DFT results

formula  space group  functional  net magnetization [μB per atom]
tetragonal chromium rhodium tin oxide (CrRhSnO$_6$)  P4$_2$nm, no. 102  r²SCAN  0.11
monoclinic Fe(OH)Br  C2/m, no. 12  r2SCAN+U+rVV10  0.00
Mn3Pt  P-4m2  r²SCAN  0.00
rutile MnF$_2$  P4$_2$/mnm, no. 136  r2SCAN+U  0.00